Simulation summary

MACE-MPA-0 (machine-learned potential) gives PtAuAg2 [P4mm] an atomic volume of 17.3 Å^3/atom. PBEsol+D3(BJ) gives Sn2TeSe4S2 [C2] an atomic volume of 23.4 Å^3/atom. DFT-LDA gives In3GaPAs3 [P3m1] an atomic volume of 25.4 Å^3/atom. SevenNet-l3i5 (machine-learned potential) predicts that Ti2W2CN [I-4m2] has an atomic volume of 12.5 Å^3/atom.